Formula & Symmetry & System & Theory & Lowest zone-centre optic mode frequency (negative when imaginary) [1/cm] \\
\hline
CuNaSe & #129 & +2.4% uniaxial strain along [110], other dimensions held & DFT (PBEsol) & 39.20 \\
AlBNP & #187 & +1.5% biaxial strain in the (0001) plane, other dimensions held & PET-OMat-S+D3(BJ) (machine-learned potential) & 45.10 \\